Simulation summary

[DFT (r2SCAN)] HoMn12 in I-4m2: L* (CIELAB colour) = 74, a* value = 2, colour coordinate b* = 0.00, C* value in CIELAB color space = 2
[DFT (r2SCAN)] MnNi15Al4 in P4/mmm: magnetic moment = 0.46 μB per atom